Calculated properties

polar orthorhombic (Pca21) HfO2 with Sr on 3.12% of the cation sites and compensating vacancies on 1.56% of the O sites, (111) film at -1% biaxial strain, one quasi-random Hf31SrO63 cell, uniform polarization reversal with oxygen crossing the cation planes, through Pbcm by DFT (LDA) (remark: not checked against measurements) => ferroelectric switching barrier 152.5 meV per formula unit, ΔE(reversed − initial), same dopant site occupancy -0.7 meV per formula unit, c-axis spontaneous polarization, half the polarization change on switching 64.4 μC/cm2
the aqueous oxidation of the Ge-Si bond of Ge(SiH3)(OH)2-SiH3 (a cluster model of SiGe) by HOCl, 3 further explicit waters, etchant at 1 mol/L, multistep oxidation by PBE0-D3(BJ)/SMD//B3LYP-D4 (remark: this method missed its lab check; in ωB97M-V/SMD it lies below a neighboring minimum, so is no barrier from that side) => G(TS2) − G(separated reactants) for H transfer at 25 °C 33.1 kJ/mol
hydroxylated (010) face of beta-Ga2O3, originally bearing 5.8 terminal and 5.8 bridging OH per square nanometer, of which 8.7 per square nanometer are replaced by chlorine, removal of one surface atom as GaCl3(g), 1.37 nm² cell by r2SCAN+rVV10 (remark: not checked against measurements; a rebuilt layer, which a real surface needn't reach; an upper bound) => energy of removal at the most favourable site found, using surface ligands where any are needed 1.58 eV
freestanding buckled arsenene monolayer with one adsorbed As atom by rev-vdW-DF2 (remark: depends on the cell's size; such values missed their lab check) => (+1/0) charge transition level above the VBM -0.31 eV, (+1/0) charge transition level below the CBM 1.88 eV, ε(+1/0) vs. vacuum -5.80 eV, (0/−1) charge transition level above the VBM 1.18 eV, (0/−1) charge transition level below the CBM 0.39 eV, ε(0/-1) vs. vacuum -4.31 eV
substitutional Mg on the W site in amorphous WN, mean over sites by PBEsol on r2SCAN geometries (remark: not checked against measurements; a learned potential made the glass) => substitution energy with bulk Mg and bulk W as reference states -0.55 eV
H-covered GaP(001)-2×2, reaction Zn(CH3)2(g) + H* → ZnCH3* + CH4(g) (exchange with a surface group; the molecule's C atom bonds to the surface group's H atom, and the rest of the molecule stays on the surface) at a surface P atom, one H on each dimer, 1.18 nm² cell by transition-state theory on r2SCAN+rVV10 (remark: not checked against measurements) => log10 of the gas-surface reaction rate in s⁻¹ per free site at a reactant gas pressure of 1 Torr and 400 °C -1.4, log10 of the gas-surface reaction rate in s⁻¹ per free site at a reactant gas pressure of 1 Torr and 550 °C -0.8, log10 of the gas-surface reaction rate in s⁻¹ per free site at a reactant gas pressure of 1 Torr and 700 °C -0.3, log10 k (s⁻¹) for barrier crossing from the adsorbed state, 400 °C 5.9, log10 k (s⁻¹) for barrier crossing from the adsorbed state, 550 °C 7.1, log10 k (s⁻¹) for barrier crossing from the adsorbed state, 700 °C 7.9
amorphous In-Ga-Zn-O (In:Ga:Zn = 4:2:3), O atom (neighbours Ga at 1.79 Å (which has 4 O), Zn at 2.03 Å (4 O), In at 2.06 Å (5 O); 2.32 Å from the defect) at an O vacancy (charge +2; the missing O was bonded to 2 In, 1 Ga and 1 Zn; nearest metals Ga at 2.1 Å, In at 2.4 Å, In at 2.5 Å, Zn at 2.7 Å and In at 3.0 Å), 1 eV broadening, energy scale calibrated to ZnO's measured peak by LAK with a full core hole on r2SCAN geometries (remark: not checked against measurements; a learned potential made the glass) => cross section at the 1st of 3 maxima in the O K-edge NEXAFS spectrum 1.14 Mb, O K-edge absorption cross section at the 2nd of 3 peaks 0.52 Mb, O K-edge NEXAFS cross section at the 3rd of 3 maxima 0.43 Mb
titanium-doped Hf0.5Zr0.5O2, monoclinic P21/c polymorph, 37.5% cation-site doping, stress-free, one quasi-random Ti12Hf10Zr10O64 cell by DFT (PBEsol) (remark: not checked against measurements) => calculated band gap (counting any defect levels) 2.68 eV
OH-terminated amorphous SiO2 (4.1 OH nm⁻²), reaction O-H* + benzaldehyde → O-(benzaldehyde·H)*, 1.45 nm² cell by r2SCAN+rVV10 (remark: this method missed its lab check on barriers; one patch of a glass that a learned potential made; the slab has a lower form) => energy barrier with respect to the adsorbed state 1.45 eV, E_TS − E(separated reactants) 0.11 eV
InGaZnO4 in the amorphous phase, O atom (bonded to 3 In and 1 Zn; 2.74 Å from the defect) at interstitial H (charge +1; as a hydroxyl; nearest metals Zn at 2.3 Å, Zn at 2.5 Å, In at 2.5 Å, In at 2.6 Å and In at 2.8 Å) by LAK on r2SCAN geometries (remark: such values missed their lab check; a learned potential made the glass) => NQCC C_Q for ¹⁷O -2.44 MHz
clean Mo(110) surface, reaction OctPO3H2 → C8H18O3P* + H* (by O-H scission; OctPO3H2 = octylphosphonic acid), 1.54 nm² cell by rev-vdW-DF2//r2SCAN+rVV10 (remark: r2SCAN+rVV10 missed its lab check on barriers; crowded by its periodic images) => energy barrier with respect to the adsorbed state 0.13 eV, E_TS − E(separated reactants) -2.00 eV
ε-NiIn (space group P6/mmm), averaged over orientations, single crystal with fully diffuse surfaces by r2SCAN+SOC + a Boltzmann size-effect model (remark: not checked against measurements; its bulk resistivity comes from a calculation that missed its lab check) => ρ_film (5 nm, 295 K) 45.8 μΩ cm, ρ_film (10 nm, 295 K) 32.4 μΩ cm, ρ_film (20 nm, 295 K) 25.0 μΩ cm, ρ_film (50 nm, 295 K) 20.1 μΩ cm
WAl4 (space group Cm) by r2SCAN+rVV10//rev-vdW-DF2 => enthalpy of formation -0.14 eV per atom
one Ru adatom on strained Cu(100) (ε_xx = ε_yy = +3%) by r2SCAN+rVV10 (remark: not checked against measurements; the adatom is metastable, as it's lower once it enters or rearranges the surface) => adatom migration barrier for hopping in the most favourable direction 0.809 eV, exchange diffusion barrier with a surface atom 0.481 eV
dissociation of adsorbed CH3NHC into adsorbed CH3NC and H on Ru(0001) by rev-vdW-DF2 (remark: not checked against measurements) => reaction energy relative to isolated adsorbed species, without coadsorbate interactions 0.15 eV
bare hexagonal La2O3(0001) surface, surface O atom (bonded to 4 La; 0.8 Å below the adsorbate-free surface's top heavy atom; one of 3 alike) beside the adsorbed product of the step HfCl4 → HfCl3* + Cl*, coverage 0.83 per nm² by r2SCAN on r2SCAN+rVV10 geometries (remark: the product may have lower forms) => net Bader charge of the oxygen atom in the ground state -1.35 e, max–min spread in initial-state O 1s chemical shifts among like atoms 0.11 eV
OH-terminated amorphous Al2O3 (7.2 OH nm⁻²), reaction O-H* + Hf(NEtMe)4 → O-Hf(NEtMe)3* + HNEtMe (Hf(NEtMe)4 = tetrakis(ethylmethylamido)hafnium), 2.22 nm² cell by rev-vdW-DF2//r2SCAN+rVV10 (remark: not checked against measurements; one patch of a glass that a learned potential made; the slab has a lower form) => adsorbed-product state energy with respect to the isolated reactants -1.71 eV, overall energy change of reaction from isolated reactants to isolated products -1.66 eV, energy cost of desorbing the volatile by-product 0.05 eV
reaction of the F⁻ anion with GeH2(SiH3)–SiH3 (model compound for SiGe) that cleaves the Ge–Si linkage in water, 3 further explicit waters, etchant at 1 mol/L, direct path with no adduct by LC-ωPBE-D3(BJ)/SMD//B3LYP-D4 (remark: this method missed its lab check) => ΔG of the reactant complex vs. separated reactants (25 °C) 37.0 kJ/mol, Gibbs energy of the first transition state relative to the separated reactants (Ge-F forms, Ge-O forms and Ge-Si breaks, 25 °C) 187.6 kJ/mol, free energy at 25 °C of the bond-cleaved intermediate with a new group on the centre, relative to the isolated reactants 183.0 kJ/mol, G(TS2) − G(separated reactants) for H transfer at 25 °C 180.1 kJ/mol, G_rel of the product complex (25 °C, reference: infinitely separated reactants) 66.1 kJ/mol
[Cu(C4H5NO4)(H2O)3](aq), octahedral, doublet, ligand bound by 1 amine N and 2 carboxyl O; ligand, in any protonation state: iminodiacetate by B3LYP-D4/C-PCM with no outer waters => highest harmonic vibrational frequency 3850 cm-1
the reaction SiClOCH(CH2N(CH3)2)(CH3)* → SiOCH(CH2N(CH3)2)(CH3)* + Cl* on Ni/Si-terminated NiSi(010) (axes b < a < c) by harmonic transition-state theory on r2SCAN+rVV10//rev-vdW-DF2 (remark: the same calculation in rev-vdW-DF2 missed its lab check on barriers; the surface itself rearranges) => log10 of the forward rate constant in s⁻¹ at 200 °C 7.9, log10 of the forward rate constant in s⁻¹ at 300 °C 8.7, log10 of the forward rate constant in s⁻¹ at 400 °C 9.3, log10 of the site-normalized backward rate constant in s⁻¹ at unit coverages, 300 °C 7.0
aluminium nitride (space group P6_3mc), In on Al's site at the threading mixed (a+c) dislocation, Burgers vector 1/3⟨11-23⟩, line along [0001], glide plane (1-100), lowest core structure found, one defect per 10.0 Å of line by DFT (r2SCAN) => distance between indium and its closest atom in the bulk, charge 0 2.09 Å, Lowdin charge of In, bulk defect in charge state 0 0.98 e, defect-induced volume change upon relaxation in the bulk, charge 0 8.9 Å^3
monoclinic zirconium(IV) oxide, (Al_Zr + C_O) complex, charge +3, at a 3-fold site of O, C1 symmetry, local vibrational mode: the highest of 3, mainly a stretch of O-C by RPBE at r2SCAN's lattice (remark: its lab check passed, but had no case like this) => mode frequency (harmonic) 1447 cm-1
F-terminated amorphous HfO2 (6.7 F nm⁻²), O atom (in ClMoO2; bonded to Mo, and to Hf of the surface; one of 2 alike) of reacted MoO2Cl2 (split into ClMoO2 (on Hf and O) and Cl (on Hf)), coverage 0.84 per nm² by r2SCAN+rVV10 (remark: one small patch, and a learned potential made the glass; the surface is metastable, as it has a lower form; other products may be lower) => internuclear distance of the oxygen-molybdenum bond 1.73 Å, bond length between adsorbate O and surface Hf 2.27 Å, height relative to the topmost heavy atom of the surface before adsorption -1.6 Å
diamond cubic elemental silicon, (Sn_Si + Li_i) complex, charge +1, atom: Li with 9 Si at 2.45 to 2.77 Å and 1 Sn at 2.78 Å, part of the defect by PBEsol ΔSCF on r2SCAN geometries (remark: such values missed their lab check, which had only other elements; one k-point can split like atoms by about 0.3 eV) => ΔE_B(Li 1s) relative to Li_i (q = +1) 0.00 eV